Crystal  Symmetry  System  Functional  Plasma energy of the free electrons [eV]
W2O2BrCl3  Cm  -  r2SCAN+rVV10, from the optical spectrum  3.56
LiSn2  P4/mmm  wavelength: 800, thickness: 10  PBEsol, from the optical spectrum  8.32
BaRhSn2Sb  I4mm  wavelength: 633, thickness: 10  PBEsol, from the optical spectrum  3.32
Y2PtAg  Pmc21  -  r2SCAN, from the optical spectrum  3.29
Ac2SnTe4Se3  No. 11  wavelength: 633, thickness: 10  r2SCAN+rVV10, from the optical spectrum  5.48
PdAsSe  No. 198  -  r2SCAN+rVV10, from the optical spectrum  3.59
VReCo2B2  No. 31  -  r2SCAN, from the optical spectrum  1.82
Ba3SbF4  No. 123  -  r2SCAN+rVV10, from the optical spectrum  2.93